Computed values

DFT-r2SCAN run on Ba4IrIn [C2/c, #15] finished: formation energy per atom = -0.31 eV atom⁻¹
DFT-r2SCAN run on (331)-oriented AlSn6O8 surface [F-43m, #216] (remark: perhaps lowered by a distortion) finished: specific surface energy = 0.50 J/m2